Ag3In2Sn [#123], uniaxial strain ∥ [100]: +1.5%
functional: MACE-MPA-0 (machine-learned potential)
energy relative to the unstrained structure: 0.318 meV atom⁻¹
longitudinal stress in uniaxial tension (+) or compression (−): 0.304 GPa